With rev-vdW-DF2, we obtain for an atomically thin sheet of Ge2Sb2Se5 (#164) (2 layers) a mean nearest-neighbor separation of 2.808 Å, an out-of-plane distance between the outermost atoms of 29.44 Å and a mean spacing of neighbouring layers of 16.05 Å. Calculations on the (010) surface of TiGeO4 (Cmmm) (6.4 Å film) with WC yield an electron affinity (EA) of 6.06 eV.